Computed values

DFT (PBEsol) gives monoclinic Ba$_3$MoSe$_6$ (space group C2/m) a formation energy per atom of -1.17 eV/atom.
HSE06 hybrid DFT gives rhombohedral Al$_4$As$_4$MgSe (space group R3m) a formation energy per atom of -0.76 eV/atom.
LAK predicts that tetragonal Ga$_2$V$_2$Y (space group I4/mmm) (remark: doubtful: it includes the strain energy of another functional's geometry) has a formation energy per atom of -0.33 eV/atom.
r2SCAN meta-GGA predicts that Tl4InP3S3 (space group Pmm2) has a formation energy per atom of -0.08 eV/atom.
r2SCAN meta-GGA predicts that tetragonal BiMg$_2$Rb$_2$Sb (space group P4mm) has a formation energy per atom of -0.67 eV/atom.
r2SCAN meta-GGA predicts that Pb3SSeTe3Zn2 (space group Cm, monoclinic) has a formation energy per atom of -0.50 eV/atom.
HSE06 hybrid DFT predicts that tetragonal HfInTi$_2$ (space group P4/mmm) has a formation energy per atom of -0.11 eV/atom.
r2SCAN meta-GGA gives rhombohedral Pb$_2$Se$_3$TeZn$_2$ (space group R3m) a formation energy per atom of -0.54 eV/atom.